Calculated properties

compound  space group  theory  HSE06 E_vac − E_VBM at the most stable surface [eV]  electron affinity (EA) from the HSE06 hybrid functional [eV]  experiment
(110) Tl3TaS4 surface  I-43m  HSE06, with the vacuum from r²SCAN+rVV10  5.90  2.67  -
(0001) MgAl2Se4 surface  R-3m  HSE06, with the vacuum from r²SCAN+rVV10  5.48  3.23  -
(111) Li3Bi surface  Fm-3m  HSE06, with the vacuum from r²SCAN+rVV10  2.87  1.99  Li3Bi (Fm-3m): ionisation energy 3.6 eV (photoemissive threshold)